DFT results

With DFT (r2SCAN), we obtain for ZrTa₂C₃ in C2/m, monoclinic (ordered C2/m structure) (remark: doubtful: it includes the strain energy of another functional's geometry) an energy relative to the Immm order of -11.32 meV/atom.
With DFT-PBE, we obtain for Sn₃GeO₈ in Cmmm, orthorhombic an energy relative to the Immm order of -4.167 meV/atom.
With revPBE, we obtain for GeSi3O8 in Pmmm (remark: doubtful: it includes the strain energy of another functional's geometry) an energy relative to the Immm order of 10.52 meV/atom.